| Crystal | Case | Theory | Remark | Energy of molecular adsorption, with negative values meaning bound [eV] |
|---|---|---|---|---|
| amorphous HfO2 with 6.7 OH per nm² | tricarbonyl(trimethylenemethane)ruthenium adsorbed on a full inhibitor layer of 3-hexyne (bound by hexyne + H* → C6H11*; 2.5 per nm²), 1.19 nm² cell | HSE06-D3(BJ)//r2SCAN+rVV10 | not checked against measurements; one patch of a glass that a learned potential made | -0.60 |
| bare Pt(111) | H2 adsorbed on a full inhibitor layer of (dimethylamino)trimethylsilane (bound by SiMe3(NMe2) → SiC5H14N* + ½ H2; 1.8 per nm²), 1.67 nm² cell | optB88-vdW//r2SCAN+rVV10 | r2SCAN+rVV10 missed its lab check on layers' densities and losses | -0.07 |
| bare Ru(0001) surface | RuO4 adsorbed on a full inhibitor layer of benzotriazole (bound by benzotriazole → C6H5N3*; 1.9 per nm²), less one molecule per cell,, simulation cell cross-section 1.57 nm² | r2SCAN+rVV10 | not checked against measurements | -4.45 |
| bare TiN(100) | MoCl5 adsorbed on a full inhibitor layer of ethanol (bound by EtOH → C2H5O* + ½ H2; 6.7 per nm²), less one molecule per cell,, 1.78 nm² cell | optB88-vdW//r2SCAN+rVV10 | not checked against measurements | -2.42 |
| bare Mo(110) surface | MoO2Cl2 adsorbed on a full inhibitor layer of hexanethiol (bound by HexSH → C6H13* + S* + ½ H2; 2.6 per nm²), less one molecule per cell,, simulation cell cross-section 1.54 nm² | rev-vdW-DF2//r2SCAN+rVV10 | not checked against measurements; the inhibitors move aside, over an unknown barrier | -4.15 |
| OH-covered Cu2O(100) (5.6 bridging OH per nm²), a model for native Cu oxide | tricarbonyl(trimethylenemethane)ruthenium adsorbed on a full inhibitor layer of bis(dimethylamino)dimethylsilane (bound by SiMe2(NMe2)2 + H* → SiC4H12N* + C2H7N; 1.4 per nm²), simulation cell cross-section 1.43 nm² | rev-vdW-DF2//r2SCAN+rVV10 | not checked against measurements | -0.50 |
| amorphous Si3N4 with 4.3 NH2 and 4.3 NH per 100 Å² of surface | bis(ethylcyclopentadienyl)ruthenium adsorbed on a full inhibitor layer of dichlorodimethylsilane (bound by SiMe2Cl2 + H* → SiC2H6Cl* + HCl; 2.6 per nm²), less one molecule per cell,, simulation cell cross-section 1.16 nm² | r2SCAN+rVV10 | not checked against measurements; one patch of a glass that a learned potential made; the slab has a lower form | -0.93 |
| bare Cu(111) surface | diethyl sulfide adsorbed, simulation cell cross-section 0.88 nm² | optB88-vdW//r2SCAN+rVV10 | not checked against measurements | -0.98 |
| bare W(110) surface | MoCl5 adsorbed on a full inhibitor layer of diethyl disulfide (bound by Et2S2 → 2 C2H5S*; 2.7 per nm²), simulation cell cross-section 1.48 nm² | r2SCAN+rVV10 | not checked against measurements; the inhibitors move aside, over an unknown barrier | -3.95 |
| amorphous Ta2O5 with 4.7 OH/nm² | MoF6 adsorbed, simulation cell cross-section 1.27 nm² | r2SCAN+rVV10 | not checked against measurements; includes a surface proton's move; one patch of a glass that a learned potential made; the slab has a lower form | -1.63 |
| amorphous SiO2 with Si-bound CH3 groups at an areal density of 4.1 nm⁻² | RuO4 adsorbed, simulation cell cross-section 1.45 nm² | HSE06-D3(BJ)//r2SCAN+rVV10 | not checked against measurements; a lower, reacted state exists; one patch of a glass that a learned potential made; the slab may have a lower form | -0.65 |
| bare noncrystalline Al2O3 | bis(ethylcyclopentadienyl)ruthenium adsorbed, simulation cell cross-section 1.11 nm² | optB88-vdW//r2SCAN+rVV10 | not checked against measurements; includes a rearrangement of the surface; one patch of a glass that a learned potential made | -1.87 |
| clean (010) surface of orthorhombic NiSi (Pnma, b < a and b < c) | aniline adsorbed, simulation cell cross-section 1.13 nm² | optB88-vdW//r2SCAN+rVV10 | not checked against measurements; the slab has a lower form | -1.82 |
| bare C54-TiSi2(001) | MoO2Cl2 adsorbed on a full inhibitor layer of butanal (bound by butanal → C4H7O* + H*; 3.8 per nm²), 1.57 nm² cell | optB88-vdW//r2SCAN+rVV10 | not checked against measurements; includes a rearrangement of the surface; other bonds change too; the reference layer relaxed to a lower form; the slab has a lower form | -1.98 |
| bare Co(0001) surface | MoCl5 adsorbed on a full inhibitor layer of (dimethylamino)trimethylsilane (bound by SiMe3(NMe2) → SiC5H14N* + ½ H2; 2.0 per nm²), simulation cell cross-section 1.47 nm² | optB88-vdW//r2SCAN+rVV10 | not checked against measurements; the inhibitors move aside, over an unknown barrier | -4.08 |
| Si(100)-(2×1), with one Cl on each dimer atom | SiH4 adsorbed, 1.18 nm² cell | optB88-vdW//r2SCAN+rVV10 | not checked against measurements | -0.20 |
| amorphous TiO2 with 4.1 OH per nm² | HfCl4 adsorbed on a full inhibitor layer of acetylacetone (enol) (bound by Hacac + OH* → C5H7O2* + H2O; 2.0 per nm²), 1.46 nm² cell | ωB97M-V//r2SCAN+rVV10 | not checked against measurements; one patch of a glass that a learned potential made | -2.11 |
| clean (110) surface of NiAl | aniline adsorbed, simulation cell cross-section 0.92 nm² | RPBE//r2SCAN+rVV10 | not checked against measurements | -0.01 |